Simulation summary

At the LDA level, tetragonal Cu-Ni-Co-Al compound CuNiCo₆Al₄ (space group I4/mmm) (remark: doubtful: it includes the strain energy of another functional's geometry) shows an E_mix (ref. CuCo₃Al₂ and NiCo₃Al₂, both P4/mmm) of 1.617 meV atom⁻¹.